First-principles data

DFT-r2SCAN run on MoV7 (R-3m, no. 166) finished: mean E_vac for a set of vacancies = 2.75 eV